{"formula": "ZrBi", "sg": "P4/nmm", "case": "(100) surface, d_slab = 11.9 Å", "xc": "DFT (PBEsol)", "E_surf [J m-2]": 1.3}
{"formula": "Mo2RuCu", "sg": "P4mm", "case": "(110) surface, d_slab = 6.7 Å", "xc": "HISS", "calculated band-gap energy [eV]": 0.0}
{"formula": "Au8CuSn2", "sg": "Immm", "xc": "hybrid DFT (HSE06)", "near-Fermi-level density of states (DOS, window half-width ≈ 0.4 eV) [states/eV per atom]": 0.253}
{"formula": "Zn2HgBiI3", "sg": "Pm", "xc": "DFT (r2SCAN)", "reciprocal of the direction-averaged inverse hole effective mass [m_0]": 0.165}
{"formula": "SnGeTe3", "sg": "Ima2", "case": "(010) surface, d_slab = 18.9 Å", "xc": "hybrid DFT (HSE06)", "remark": "doubtful: it includes the strain energy of another functional's geometry", "E_surf [J m-2]": 0.1}
{"formula": "Nb3B2", "sg": "P4/mbm", "case": "(101) surface, d_slab = 4.3 Å", "xc": "PET-OMat-S (machine-learned potential)", "E_surf [J m-2]": 3.1}
{"formula": "Fe3Co4Pt3Ni2", "sg": "Pm", "case": "Au substitutional on Ni (Au_Ni) (13-fold site), substitution level 1/6", "xc": "optPBE-vdW", "near-Fermi-level density of states (DOS, window half-width ≈ 0.4 eV) [states/eV per atom]": 1.030, "spin polarization near the Fermi level [%]": -55.76, "total magnetic moment per cell [Bohr magnetons]": 52.57, "maximum local spin moment [Bohr magnetons]": 2.801}
{"formula": "Rh2CuNiAl2", "sg": "Fmm2", "xc": "DFT (r2SCAN)", "density [g/cm3]": 6.907, "⟨dNN⟩ [Å]": 2.454, "mean Cu–neighbor distance (10 nearest neighbors) [Å]": 2.750, "mean Ni–neighbor distance (10 nearest neighbors) [Å]": 2.740}
{"formula": "TaPt4", "sg": "I4/m", "xc": "r2SCAN+SOC", "near-Fermi-level density of states (DOS, window half-width ≈ 0.2 eV) [states/eV per atom]": 0.867}
{"formula": "Sr2Co2O5", "sg": "Cm", "case": "Mn substitutional on Co (Mn_Co) (site 1 of 2), substitution level 1/8", "xc": "DFT (r2SCAN)", "remark": "doubtful", "ΔE_sub [eV]": -2.9}
{"formula": "CdHg6Te7", "sg": "Cm", "case": "Bi substituting for Te (site 2 of 7), 1 in 21", "xc": "r2SCAN+D3(BJ)", "ΔE_sub [eV]": 1.4}
{"formula": "GdRu2B2", "sg": "Fddd", "case": "(001) surface, d_slab = 7.3 Å", "xc": "DFT (PBEsol)", "near-Fermi-level density of states (DOS, window half-width ≈ 0.2 eV) [states/eV per atom]": 0.364, "spin polarization near the Fermi level [%]": 2.82, "maximum local spin moment [Bohr magnetons]": 6.955}
{"formula": "BeCdSi2As4", "sg": "I-4", "case": "Al substituting for Cd, 1 in 4", "xc": "DFT (r2SCAN)", "ΔE_sub [eV]": 0.3}
{"formula": "InAl2P3", "sg": "Cc", "xc": "PET-OMAD-S (machine-learned potential)", "compression modulus [GPa]": 76}
{"formula": "ScAgZn2", "sg": "Fm-3m", "xc": "DFT (r2SCAN)", "near-Fermi-level density of states (DOS, window half-width ≈ 0.2 eV) [states/eV per atom]": 0.354, "average vF [10⁵ m/s]": 6.249}
{"formula": "Cr5MnSi2", "sg": "P-4m2", "case": "neutral Si vacancy (V_Si), 32 atoms/cell", "xc": "DFT (r2SCAN)", "avg. 1NN radial relaxation around the defect (+ outward, − inward) [Å]": -0.054, "max. displacement of host atoms [Å]": 0.068}